{"formula": "BaCdAsF", "sg": "P4/nmm", "case": "+2% uniaxial strain along [001]", "xc": "MACE-MPA-0 (machine-learned potential)", "total energy per atom referenced to zero strain [meV per atom]": 1.038, "tension-positive uniaxial stress [GPa]": 0.691}
{"formula": "Hf2P3I3", "sg": "Pm", "case": "+2% biaxial strain in the (001) plane", "xc": "PBE+D3(BJ)", "volume [Å³/atom]": 29.7}
{"formula": "ScBSb2", "sg": "Pmma", "xc": "rev-vdW-DF2", "calculated density [g/cm^3]": 5.700, "average nearest-neighbor distance ⟨dNN⟩ [angstrom]": 2.416, "a [angstrom]": 5.421, "length of lattice vector b [angstrom]": 3.670, "cell length c [angstrom]": 8.766, "mean Sc-site bond distance (CN = 3) [angstrom]": 2.933}
{"formula": "Mg2AsCl", "sg": "P3m1", "case": "(0001) biaxial strain, ε = +2.4%", "xc": "DFT-PBEsol", "volume [Å³/atom]": 23.7}
{"formula": "lanthanum titanium iron oxide La2TiFeO6", "sg": "P4/mmm", "xc": "DFT-PBEsol", "formation energy per atom [eV/atom]": -2.95}
{"formula": "platinum iridium nickel silicide PtIrNi2Si4", "sg": "Pm", "xc": "DFT-PBE", "mean Ir-site bond distance (CN = 10) [angstrom]": 2.607}
{"formula": "yttrium tantalum sulfide YTaS4", "sg": "C2/c", "xc": "SevenNet-l3i5 (machine-learned potential)", "Voigt–Reuss–Hill shear modulus [GPa]": 27.81, "E_Hill [GPa]": 73.66, "Poisson's ratio (Hill)": 0.324, "longitudinal acoustic velocity (polycrystalline average) [km/s]": 4.623, "transverse acoustic velocity vT in polycrystalline form [km/s]": 2.358, "θD from elastic constants [K]": 280.6}
{"formula": "intermetallic MnFePtNi5", "sg": "Pmmm", "xc": "MACE-MPA-0 (machine-learned potential)", "formation energy per atom [eV/atom]": -0.15}